Hf<sub>4</sub>C<sub>2</sub>AsSe (11-20) [P-6m2, hexagonal], thickness t = 8.5 Å
functional: r2SCAN
average DOS within approximately ±0.2 eV of the Fermi level: 0.436 states/eV per atom

ScHfZn<sub>2</sub> (110) [Fm-3m, cubic], thickness t = 6.9 Å
functional: LDA
average DOS within approximately ±0.2 eV of the Fermi level: 1.044 states/eV per atom

Ta2AuAl, (110) film, about 8 Å thick, with In for the outermost Al
functional: SG4
average DOS within approximately ±0.2 eV of the Fermi level: 0.724 states/eV per atom

Ta<sub>2</sub>NbMo<sub>5</sub> (100) [I4/mmm, tetragonal], thickness t = 4.5 Å
functional: r2SCAN
average DOS within approximately ±0.2 eV of the Fermi level: 1.181 states/eV per atom

BaAuGe, (11-20) thin film, thickness: approx. 9 Å, indexing: ordered cell, substitution: Sr for outermost Ba
functional: PBEsol
average DOS within approximately ±0.2 eV of the Fermi level: 0.943 states/eV per atom

NbRu<sub>5</sub>Al<sub>4</sub> [P4/mmm, tetragonal]
functional: PBEsol
average DOS within approximately ±0.2 eV of the Fermi level: 0.610 states/eV per atom
G<sub>VRH</sub>: 112.9 GPa
Young's modulus (Voigt–Reuss–Hill average): 289.9 GPa
elastic modulus C<sub>11</sub>: 360.2 GPa
elastic modulus C<sub>12</sub>: 151.7 GPa
elastic modulus C<sub>13</sub>: 155.3 GPa

MgZrRh [Pnma], (100) surface, 11.1 Å film
functional: HSE06
average DOS within approximately ±0.2 eV of the Fermi level: 0.469 states/eV per atom

MgZrSb [I4/mmm, tetragonal]
functional: HSE06
average DOS within approximately ±0.2 eV of the Fermi level: 0.443 states/eV per atom

Ag<sub>2</sub>In<sub>2</sub>Sn (101) [P4/mbm, tetragonal], thickness t = 7.6 Å
functional: HSE06
remark: doubtful
average DOS within approximately ±0.2 eV of the Fermi level: 0.282 states/eV per atom

SrAg<sub>2</sub>SbAs [P4/nmm, tetragonal]
functional: MS1
remark: doubtful
average DOS within approximately ±0.2 eV of the Fermi level: 0.395 states/eV per atom

TiPdIn [P-62m, hexagonal]
functional: PBEsol
average DOS within approximately ±0.2 eV of the Fermi level: 0.743 states/eV per atom
degree of spin polarisation around E<sub>F</sub>: -7.85 %
max. atomic spin moment m<sub>s</sub>: 0.130 μ_B

Fe<sub>7</sub>GaAl<sub>4</sub> (10-10) [P-3m1, trigonal], thickness t = 10.5 Å
functional: mBEEF
average DOS within approximately ±0.2 eV of the Fermi level: 0.567 states/eV per atom
degree of spin polarisation around E<sub>F</sub>: -23.84 %
max. atomic spin moment m<sub>s</sub>: 2.825 μ_B